First-principles data

Interstitial O in Y4Al2O9 (space group P21/c) (in the growth that favours it most) was studied in r2SCAN with HSE06 band edges (remark: further charges may be stable), where its formation energy with Fermi level at valence band top (charge +2) equals 0.13 eV and its formation energy with Fermi level at valence band top (charge +1) equals 0.59 eV.
An O substitutional on N in Ba₂NH (space group R3̄m) (Δμ at the growth limit of lowest defect ΔH_f) was studied in r2SCAN with HSE06 band edges (remark: further charges may be stable), where its formation energy with Fermi level at valence band top (charge +1) equals -1.62 eV and its formation energy with Fermi level at valence band top (charge 0) equals 0.35 eV.
Within r2SCAN with HSE06 band edges, Nb on Zr's site in ZrOS (space group P213) (in the growth that favours it most) is found to have a formation energy with Fermi level at valence band top (charge +1) of -1.03 eV, a formation energy with Fermi level at valence band top (charge 0) of 1.29 eV and a formation energy with Fermi level at valence band top (charge -1) of 3.96 eV.
Interstitial vanadium in ε-Ag₂V₄O₁₁ (μ_i fixed by the host's decomposition phases) was studied in r2SCAN with HSE06 band edges (remark: further charges may be stable), where its formation energy with Fermi level at valence band top (charge +5) equals -5.69 eV and its formation energy with Fermi level at valence band top (charge +3) equals -2.84 eV.
A Ti substitutional on Al in AgAlO₂ (space group P6₃/mmc) (μ_i fixed by the host's decomposition phases) was studied in r2SCAN with HSE06 band edges (remark: further charges may be stable), where its formation energy with Fermi level at valence band top (charge +1) equals -0.54 eV.
Interstitial N in Hf₃N₄ (space group C2/m) (Δμ at the growth limit of lowest defect ΔH_f) was studied in r2SCAN with HSE06 band edges (remark: further charges may be stable), where its formation energy with Fermi level at valence band top (charge +3) equals 1.20 eV and its formation energy with Fermi level at valence band top (charge +2) equals 1.54 eV.
Within r2SCAN with HSE06 band edges, Sb vacancy in LaPdSbO6 (space group P312) (in equilibrium with the phases into which the crystal would decompose) is found to have a formation energy with Fermi level at valence band top (charge +3) of 3.02 eV.
Within r2SCAN with HSE06 band edges, a Ti substitutional on Y in YF₃ (space group P6₃/m) (Δμ at the growth limit of lowest defect ΔH_f) (remark: further charges may be stable) is found to have a formation energy with Fermi level at valence band top (charge 0) of 1.21 eV.
Interstitial Ca in wollastonite (CaSiO₃) (space group P1̄) (Δμ at the growth limit of lowest defect ΔH_f) was studied in r2SCAN with HSE06 band edges (remark: further charges may be stable), where its formation energy with Fermi level at valence band top (charge +1) equals -0.32 eV.
Within r2SCAN with HSE06 band edges, a Na substitutional on Ba in post-aragonite BaCO₃ (Δμ at the growth limit of lowest defect ΔH_f) (remark: further charges may be stable) is found to have a formation energy with Fermi level at valence band top (charge 0) of 1.25 eV.
A K substitutional on Hf in o-HfO₂ (space group Pca2₁) (Δμ at the growth limit of lowest defect ΔH_f) was studied in r2SCAN with HSE06 band edges, where its formation energy with Fermi level at valence band top (charge -1) equals 7.18 eV, its formation energy with Fermi level at valence band top (charge -2) equals 8.41 eV and its formation energy with Fermi level at valence band top (charge -3) equals 10.17 eV.
Within r2SCAN with HSE06 band edges, Fe on Al's site in Sr6Al7O16F (space group I-42d) (site 16e at 0.02 0.73 0.39, in the growth that favours it most) is found to have a formation energy with Fermi level at valence band top (charge +2) of -1.49 eV, a formation energy with Fermi level at valence band top (charge +1) of -1.01 eV and a formation energy with Fermi level at valence band top (charge 0) of 0.55 eV.
Within r2SCAN+rVV10 with HSE06 band edges, an O substitutional on N in FeOCl-type TiNI (μ_i fixed by the host's decomposition phases) (remark: further charges may be stable) is found to have a formation energy with Fermi level at valence band top (charge 0) of 0.09 eV.
A Cr substitutional on Ti in SrTiN₂ (space group P4/nmm) (Δμ at the growth limit of lowest defect ΔH_f) was studied in r2SCAN with HSE06 band edges (remark: further charges may be stable), where its formation energy with Fermi level at valence band top (charge 0) equals 0.85 eV.
A S substitutional on O in TiO₂-II (space group Pbcn) (Δμ at the growth limit of lowest defect ΔH_f) was studied in r2SCAN with HSE06 band edges, where its formation energy with Fermi level at valence band top (charge +1) equals 0.26 eV.
A Sn substitutional on Sb in RbSbBrF₃ (space group P1̄) (Δμ at the growth limit of lowest defect ΔH_f) was studied in r2SCAN with HSE06 band edges (remark: further charges may be stable), where its formation energy with Fermi level at valence band top (charge +1) equals -0.47 eV and its formation energy with Fermi level at valence band top (charge 0) equals 1.23 eV.